According to r2SCAN, Ag24Mg7CrF48 (P-1) (remark: the magnetic order is undecided) has a max. atomic moment of 2.17 Bohr magnetons, a Js of 0.04 T, a modulus of the electron spin polarization P(EF) of 100 % and an energy gain of the FM state over the most stable alternative spin configuration of -21 meV per magnetic atom.
According to r²SCAN+rVV10, BiLi8Sb2 (Immm) has a magnetic moment of 0.00 μB/atom.
According to r²SCAN+rVV10, Sc2OsRh (Fm-3m) has a calculated bandgap energy of 0.00 eV.
According to r2SCAN, B2 RuTi (Pm-3m) has a mass per unit volume of 8.58 g/cm³, a crystal binding energy relative to isolated atoms of 6.33 eV atom⁻¹ and a DOS at EF of 0.226 per eV per atom.